- tetragonal BaBe2N2 (I4/mcm, No. 140): r2SCAN ΔHf -1.15 eV/atom
- tetragonal Sc4HfN5 (I4/m, No. 87): r2SCAN ΔHf -2.20 eV/atom
- ThNiBN (P4/nmm): r2SCAN ΔHf -1.10 eV/atom
- brownmillerite-type Sr2In2O5: r2SCAN+rVV10 ΔHf -2.42 eV/atom